| crystal | space group | experiment | method | remark | magnetization M [μB per atom] |
|---|---|---|---|---|---|
| Ti2AgGdO6 | Pmc21 | - | r2SCAN meta-GGA | - | 0.0 |
| SbS | P-3m1 | - | rev-vdW-DF2 | - | 0.0 |
| TiRu2Be | Fm-3m | - | r2SCAN meta-GGA | - | 0.0 |
| CoPt | Pmma | CoPt (L1_0, P4/mmm): saturation moment per atom 0.95 μB (sample only partially ordered, neutron diffraction) | r2SCAN meta-GGA | - | 1.3 |
| BiTlLi2 | Fm-3m | - | r2SCAN+rVV10 | - | 0.0 |
| Pd2AgZn | I4/mmm | - | r2SCAN meta-GGA | - | 0.0 |
| Mo8O15N | P1 | - | r2SCAN meta-GGA | the magnetic order is undecided | 0.0 |
| Ni3GaB | Pm-3m | - | r2SCAN meta-GGA | - | 0.0 |